Computed values

| Compound | Case | Theory | Remark | Core-level Ru 3d5/2 binding energy (from the Fermi level, calibrated to one measured line) [eV] | Core-level Ru 3d5/2 binding-energy shift (relative to the substrate's own line) [eV] |
|---|---|---|---|---|---|
| bare Ru(0001) slab | surface Ru atom (bonded to 9 Ru, and to W of the adsorbate; level with the adsorbate-free surface's top heavy atom) beside reacted W(NtBu)2(NMe2)2 (split into C10H24N3W (on Ru) and C2H6N (on Ru)), 0.63 nm⁻² coverage | RPBE ΔSCF on r2SCAN+rVV10 geometries | its lab check passed, but had no case like this; other products may be lower | 279.67 | -0.33 |